Computed values

Crystal, Symmetry, System, Functional, Remark, Result
HfTi3Cu2, P4mm, "neutral Cu vacancy (13-fold site), 24-atom cell", hybrid DFT (HSE06), -, DOS within ~0.4 eV of E_F 0.482 states/eV per atom
LaCo2Ga5, "Immm, no. 71", "(100)-oriented surface, thickness t = 6.0 Å", BEEF-vdW, doubtful: it includes the strain energy of another functional's geometry, surface energy 1.19 J/m^2